First-principles data

Within r2SCAN+rVV10, the point defect Se<sub>Bi</sub> in Sr<sub>2</sub>ZnNBi (space group P2<sub>1</sub>/m) (substituted fraction x = 1/6) (remark: doubtful) is found to have a net spin moment of the cell of 0.001 μB and a largest spin moment on one atom of 0.002 μB.

Within r2SCAN+rVV10, the point defect V<sub>K</sub><sup>0</sup> in K<sub>2</sub>Pb<sub>2</sub>O<sub>3</sub> (space group I2<sub>1</sub>3) (28-atom simulation cell) (remark: doubtful) is found to have a net spin moment of the cell of 0.481 μB and a largest spin moment on one atom of 0.047 μB.

Within LDA, the point defect V<sub>Sn</sub><sup>0</sup> (site 2 of 2) in Ca<sub>9</sub>Sn<sub>3</sub>O<sub>2</sub> (space group P-3m1) (28-atom simulation cell) is found to have a net spin moment of the cell of 0.001 μB and a largest spin moment on one atom of 0.001 μB.

Within GGA-PBEsol, the point defect Ge<sub>Al</sub> in Sc<sub>3</sub>InAl<sub>2</sub>N<sub>6</sub> (space group Pmmm) (substituted fraction x = 1/8) (remark: doubtful) is found to have a net spin moment of the cell of 0.330 μB and a largest spin moment on one atom of 0.058 μB.

The point defect V<sub>N</sub><sup>0</sup> (next to 1 B) in AlBN<sub>2</sub> (space group P3m1) (36-atom simulation cell) was studied in LDA, where its net spin moment of the cell equals 1 μB and its largest spin moment on one atom equals 0.415 μB.

The point defect H<sub>i</sub><sup>0</sup> in ZrTiSnS<sub>6</sub> (space group P3m1) (36-atom simulation cell) was studied in LDA (remark: doubtful: the moment doesn't fit the electron count, so bands are partly filled on this k-mesh), where its net spin moment of the cell equals 0.516 μB and its largest spin moment on one atom equals 0.075 μB.

The point defect La<sub>Nd</sub> in NdBi<sub>2</sub>O<sub>4</sub>I (space group P4/mmm) (substituted fraction x = 1/4) was studied in HSE12s, where its net spin moment of the cell equals 9 μB and its largest spin moment on one atom equals 2.850 μB.

The point defect Sr<sub>Rb</sub> (10-fold site) in ordered Rb<sub>2</sub>S<sub>0.5</sub>Se<sub>0.5</sub> (space group R-3m) (substituted fraction x = 1/16) was studied in r2SCAN+D3(BJ)-ATM (remark: doubtful: the moment doesn't fit the electron count, so bands are partly filled on this k-mesh), where its net spin moment of the cell equals 0.750 μB and its largest spin moment on one atom equals 0.067 μB.

Within HLE17, the point defect V<sub>Al</sub><sup>0</sup> (site 1 of 2) in ScAl<sub>5</sub>N<sub>6</sub> (space group P31m) (36-atom simulation cell) is found to have a net spin moment of the cell of 3 μB and a largest spin moment on one atom of 0.630 μB.

Within TASK, the point defect P<sub>i</sub><sup>0</sup> in InGaAlP<sub>3</sub> (space group P1) (24-atom simulation cell) (remark: doubtful: the moment doesn't fit the electron count, so bands are partly filled on this k-mesh) is found to have a net spin moment of the cell of 0.806 μB and a largest spin moment on one atom of 0.130 μB.

The point defect V<sub>Cr</sub><sup>0</sup> in Cr<sub>2</sub>Ir<sub>9</sub>Ni (space group P4/mmm) (48-atom simulation cell) was studied in GGA-PBEsol (remark: doubtful), where its net spin moment of the cell equals 1.115 μB.

Within HSE06, the point defect V<sub>Ta</sub><sup>0</sup> in Ta<sub>2</sub>CrS<sub>6</sub> (space group C2/m) (36-atom simulation cell) is found to have a net spin moment of the cell of 11 μB and a largest spin moment on one atom of 2.874 μB.

The point defect V<sub>Cl</sub><sup>0</sup> in Sr<sub>2</sub>HFCl<sub>2</sub> (space group P-4m2) (24-atom simulation cell) was studied in GGA-PBEsol, where its net spin moment of the cell equals 1 μB and its largest spin moment on one atom equals 0.019 μB.

Within r2SCAN+D3(BJ)-ATM, Ta substituting for Ti (site 2 of 2) in La4Ti3O12 (space group R-3) (1 in 6) is found to have a net spin moment of the cell of 1 μB and a largest spin moment on one atom of 0.347 μB.

The point defect Pt<sub>Ge</sub> in GeBi<sub>2</sub>Te<sub>4</sub> (space group R-3m) (substituted fraction x = 1/4) was studied in r²SCAN, where its net spin moment of the cell equals 2 μB and its largest spin moment on one atom equals 0.594 μB.

The point defect H<sub>i</sub><sup>0</sup> in CdHgZn<sub>4</sub>S<sub>6</sub> (space group P3m1) (36-atom simulation cell) was studied in GGA-PBEsol (remark: doubtful: the moment doesn't fit the electron count, so bands are partly filled on this k-mesh), where its net spin moment of the cell equals 0.875 μB and its largest spin moment on one atom equals 0.099 μB.

Within r2SCAN+rVV10, Cd substituting for In in BaInCrF6 (space group P3m1) (1 in 6) is found to have a net spin moment of the cell of 19 μB and a largest spin moment on one atom of 2.542 μB.

Within HISS, the point defect Ti<sub>V</sub> in Ba<sub>2</sub>V<sub>2</sub>O<sub>5</sub> (space group P4/mmm) (substituted fraction x = 1/8) (remark: doubtful: the cells may be in different spin or electronic states, so their differences needn't come from the stated change) is found to have a net spin moment of the cell of 15 μB.

F substituting for O (6-fold site) in Li3BiO4 (space group P2/c) (6.25% F) was studied in r²SCAN, where its net spin moment of the cell equals 1 μB and its largest spin moment on one atom equals 0.250 μB.

The point defect V<sub>S</sub><sup>0</sup> (site 1 of 7) in ordered Hf<sub>0.75</sub>Zr<sub>0.25</sub>S<sub>1.75</sub>Se<sub>0.25</sub> (space group Pm) (24-atom simulation cell) was studied in r2SCAN+D3(BJ) (remark: doubtful), where its net spin moment of the cell equals 0.461 μB and its largest spin moment on one atom equals 0.036 μB.

Within r²SCAN, the point defect Lu<sub>Mo</sub> in scheelite-type calcium molybdenum oxide (substituted fraction x = 1/8) is found to have a net spin moment of the cell of 3 μB and a largest spin moment on one atom of 0.508 μB.

Mn substituting for Ni in La2CoNiO6 (space group R-3) (1 in 4) was studied in r2SCAN+rVV10, where its net spin moment of the cell equals 13 μB and its largest spin moment on one atom equals 2.933 μB.

Within r2SCAN+rVV10, the point defect Se<sub>Nb</sub> in rhombohedral potassium metaniobate (substituted fraction x = 1/9) is found to have a net spin moment of the cell of 1 μB and a largest spin moment on one atom of 0.146 μB.

The point defect Rh<sub>Sn</sub> in copper zinc tin sulphide (Cu<sub>2</sub>ZnSnS<sub>4</sub>) (space group I-4) (substituted fraction x = 1/4) was studied in LDA (remark: doubtful: the moment doesn't fit the electron count, so bands are partly filled on this k-mesh), where its net spin moment of the cell equals 0.894 μB and its largest spin moment on one atom equals 0.395 μB.

Mo substituting for Ta in Bi3TaO7 (space group C2221) (1 in 4) was studied in SOGGA, where its net spin moment of the cell equals 0.999 μB.

Within GGA-PBEsol, the point defect Sb<sub>Mg</sub> in sodalite-type Mg<sub>4</sub>P<sub>6</sub>N<sub>12</sub>S (substituted fraction x = 1/8) is found to have a net spin moment of the cell of 1 μB and a largest spin moment on one atom of 0.263 μB.

The point defect Re<sub>Zn</sub> in cubic zinc dioxide (substituted fraction x = 1/8) was studied in BLYP, where its net spin moment of the cell equals 7 μB and its largest spin moment on one atom equals 0.606 μB.

Within r²SCAN, the point defect V<sub>Na</sub><sup>0</sup> (16-fold site) in Na<sub>6</sub>CoSe<sub>4</sub> (space group P6<sub>3</sub>mc) (44-atom simulation cell) is found to have a net spin moment of the cell of 13 μB and a largest spin moment on one atom of 2.508 μB.

The point defect F<sub>O</sub> (next to 1 Mo and 2 Ni) in wolframite-type nickel(II) molybdate (substituted fraction x = 1/16) was studied in r2SCAN+rVV10 (remark: not the ground state), where its net spin moment of the cell equals 7 μB and its largest spin moment on one atom equals 1.623 μB.

Within GGA-PBEsol, the point defect F<sub>O</sub> (6-fold site) in tetragonal double perovskite barium holmium tantalate (dopant: F, 16.7%) (remark: doubtful) is found to have a net spin moment of the cell of 3.179 μB and a largest spin moment on one atom of 3.438 μB.

Within r²SCAN, the point defect Ag<sub>Sr</sub> (8-fold site) in Sr<sub>3</sub>Sn<sub>2</sub>O<sub>7</sub> (space group Cmcm) (substituted fraction x = 1/6) is found to have a net spin moment of the cell of 1 μB and a largest spin moment on one atom of 0.318 μB.

The point defect Cd<sub>Ga</sub> in beta-silver gallate (substituted fraction x = 1/8) was studied in BEEF-vdW (remark: doubtful), where its net spin moment of the cell equals 0.004 μB and its largest spin moment on one atom equals 0.003 μB.